Calculated properties

DFT-HSE06 predicts that substitutional Al on the Hf site complexed with substitutional Ti on the Hf site (AlHf–TiHf) in polar orthorhombic hafnium oxide (Pca21) (in its lowest form at each charge) (remark: the pair may not be bound; the supercell may bias an open shell's anisotropy; its two charges lie on unlike sites or axes; it may have changed its form; not checked against measurements) has a thermodynamic transition level ε(-1/-2) relative to the valence band maximum under -2% biaxial strain in the (001) plane of 4.199 eV.

r2SCAN+rVV10 gives the band of the O-H stretch of hydrogen-bonded OH bonded to Si (the lower in wavenumber of 2 such; one mode per cell) at the reacting site before the step O-H* + O-Si(nPr)Cl2* → (O)2Si(nPr)Cl* + HCl (earlier: Si(nPr)Cl3 binds at O-H and loses Cl as HCl) on amorphous SiO2 surface model (OH coverage = 4.1 nm⁻²) (1.5 nm² cell) (remark: such values missed their lab check in r2SCAN+rVV10; one small patch, and a learned potential made the glass) a harmonic vibrational frequency of 3480 cm^-1 and a harmonic frequency with H replaced by D of 2536 cm^-1.